Relaxed structures from a DFT study of interstitial Ir in GaN (P63mc)

They can include metastable forms, forms that only their symmetry keeps from distorting, and reference structures, such as a clean host or a free molecule. Many lattices were held, and may come from another functional. Learned potentials proposed many of the starting structures, and made any amorphous part.

A supercell with the defect (78 Ga, 1 Ir and 78 N atoms, charge +3), relaxed in r2SCAN:
157
Lattice="11.1438 -2.7574 5.1846 -1.592 -8.2721 10.3692 6.3679 -5.5148 -10.3692" pbc="T T T"
N 7.961 -6.435 -8.426
Ga 6.356 -7.362 -7.777
N 6.366 -7.355 -5.826
N 12.725 -7.363 -5.82
N 9.547 -7.347 -5.812
N 4.779 -4.599 -5.828
Ga 6.4 -9.187 -5.174
Ga 9.56 -9.186 -5.18
Ga 4.781 -6.43 -5.183
Ga 7.948 -6.423 -5.202
Ga 11.147 -6.445 -5.177
N 7.94 -6.409 -3.255
N 6.378 -9.193 -3.206
N 9.552 -9.171 -3.198
N 12.73 -9.199 -3.207
N 15.919 -9.191 -3.236
N 4.782 -6.433 -3.232
N 11.165 -6.422 -3.24
N 3.19 -3.672 -3.232
N 6.362 -3.667 -3.239
Ga 9.548 -7.286 -2.675
Ga 4.781 -10.116 -2.592
Ga 7.966 -10.113 -2.612
Ga 11.14 -10.11 -2.612
Ga 14.335 -10.114 -2.594
Ga 12.742 -7.352 -2.591
Ga 15.908 -7.359 -2.592
Ga 6.371 -7.344 -2.594
Ga 4.779 -4.592 -2.593
Ga 7.949 -4.575 -2.597
N 6.177 -12.977 -0.719
N 9.549 -7.135 -0.717
N 11.164 -4.565 -0.654
N 4.781 -10.115 -0.638
N 7.983 -10.125 -0.593
N 11.117 -10.123 -0.593
N 14.321 -10.116 -0.637
N 3.19 -7.353 -0.634
N 6.376 -7.357 -0.636
N 12.734 -7.362 -0.636
N 4.776 -4.594 -0.64
N 7.942 -4.548 -0.647
N 3.181 -1.827 -0.634
Ga 7.661 -12.119 -0.142
Ga 11.44 -12.115 -0.144
Ga 9.55 -8.849 -0.141
Ga 4.677 -11.947 -0.004
Ga 14.426 -11.942 0.001
Ga 6.338 -9.175 0.036
Ga 12.765 -9.178 0.036
Ga 4.774 -6.428 0.009
Ga 7.907 -6.353 0
Ga 11.201 -6.363 -0.004
Ga 14.34 -6.434 0.002
Ga 3.188 -3.681 0.006
Ga 6.349 -3.658 0.003
Ga 9.563 -3.684 -0.007
Ga 1.543 -1.006 -0.001
Ir 9.551 -11.028 0.693
N 4.773 -11.943 1.939
N 7.998 -11.926 1.92
N 11.104 -11.923 1.922
N 14.329 -11.943 1.947
N 3.175 -9.189 1.949
N 9.552 -9.241 1.923
N 7.956 -6.442 1.945
N 11.147 -6.45 1.938
N 9.546 -3.683 1.946
N 9.547 -14.731 1.971
N 6.341 -9.178 1.971
N 12.762 -9.179 1.97
N 1.601 -6.43 1.971
N 4.772 -6.43 1.961
N 3.185 -3.679 1.958
N 6.363 -3.684 1.953
Ga 6.32 -12.891 2.584
Ga 12.778 -12.892 2.59
Ga 4.744 -10.109 2.601
Ga 14.355 -10.106 2.607
Ga 3.184 -7.354 2.606
Ga 6.352 -7.333 2.609
Ga 9.553 -7.312 2.587
Ga 12.753 -7.334 2.605
Ga 1.597 -4.595 2.604
Ga 4.771 -4.596 2.603
Ga 7.954 -4.59 2.594
Ga 11.131 -4.603 2.587
Ga 3.17 -1.859 2.607
Ga 6.37 -1.863 2.605
Ga 9.552 -12.962 2.676
Ga 7.874 -10.063 2.675
Ga 11.23 -10.06 2.681
N 14.277 -15.636 4.532
N 6.375 -12.854 4.515
N 12.727 -12.863 4.523
N 1.602 -10.115 4.548
N 4.768 -10.111 4.546
N 9.551 -7.382 4.517
N 12.741 -7.353 4.549
N 7.95 -4.602 4.542
N 11.107 -4.636 4.535
N 9.557 -12.866 4.575
N 7.959 -10.114 4.575
N 11.156 -10.105 4.582
N 3.19 -7.353 4.565
N 6.37 -7.357 4.558
N 1.612 -4.593 4.563
N 4.776 -4.597 4.563
Ga 12.708 -14.708 5.186
Ga 7.954 -11.955 5.199
Ga 4.771 -11.946 5.182
Ga 11.153 -11.946 5.207
Ga 14.322 -11.941 5.186
Ga 3.183 -9.19 5.195
Ga 6.351 -9.197 5.191
Ga 9.553 -9.195 5.207
Ga 12.759 -9.181 5.215
Ga 11.139 -6.461 5.185
Ga 1.599 -6.43 5.185
Ga 4.779 -6.435 5.189
Ga 7.971 -6.436 5.168
Ga 6.367 -3.686 5.196
Ga 9.535 -3.687 5.182
N 12.735 -14.703 7.135
N 7.96 -11.956 7.135
N 11.152 -11.943 7.143
N 6.371 -9.215 7.129
N 9.558 -9.192 7.145
N 7.994 -6.43 7.115
N 11.156 -6.436 7.132
N 3.181 -9.177 7.162
N 1.576 -6.441 7.169
N 4.794 -6.441 7.171
Ga -0.055 -7.386 7.69
Ga 6.428 -7.381 7.693
Ga 9.559 -12.855 7.769
Ga 12.736 -12.868 7.783
Ga 1.591 -10.111 7.777
Ga 4.772 -10.109 7.777
Ga 7.97 -10.121 7.769
Ga 11.154 -10.106 7.784
Ga 9.574 -7.354 7.775
Ga 3.185 -7.344 7.755
N 4.766 -10.084 9.732
N 7.988 -10.134 9.717
N 11.159 -10.103 9.739
N 6.559 -7.455 9.652
N 9.605 -7.353 9.726
N 3.182 -7.318 9.775
Ga 11.162 -11.942 10.354
Ga 6.406 -9.269 10.364
Ga 3.176 -9.213 10.406
Ga 9.559 -9.191 10.351
N 11.136 -11.978 12.305
N 6.35 -9.19 12.308
N 9.523 -9.184 12.302
Ga 7.947 -10.12 12.954
